With r2SCAN+rVV10, we obtain for the reaction O-Ta(NMe2)4* + O3 → O-Ta(NMe2)3(NMeCH2-OOOH)* (oxidant's insertion; following O-H* + Ta(NMe2)5 → O-Ta(NMe2)4* + HNMe2; the grafted Ta is bonded to one O of the surface) on α-cristobalite SiO2(101) with 4.9 single silanols per nm² (1.63 nm² cell) (remark: an electron probably moves on adsorption; the surface has already gained unpaired spins) a zero-point energy correction to the activation energy from the adsorbed state of -0.02 eV and a zero-point vibrational energy (ZPVE) correction to the adsorption energy of the reactant before it reacts of 0.03 eV.